{"compound": "Si₂N₂O", "space_group": "Cmc2₁, #36", "system": "Cu-for-Si substitution (Cu_Si), charge +1, spin 2, about C1 symmetry, nucleus: N with 2 Si at 1.74 to 1.75 Å and 1 Cu at 1.97 Å, 1.97 Å from the atom with the most spin", "method": "HSE06", "isotropic part of the nitrogen-14 hyperfine tensor [MHz]": 12.0, "nitrogen-14 anisotropic hyperfine parameter (A∥ − a)/2 [MHz]": 8.77, "¹⁴N quadrupole coupling constant e²qQ/h [MHz]": 4.45, "EFG asymmetry (Vxx − Vyy)/Vzz": 0.24, "spin density integrated over the atom's Voronoi cell [electrons]": 0.871, "l = 0 projected spin population in the atom's PAW sphere [electrons]": 0.027}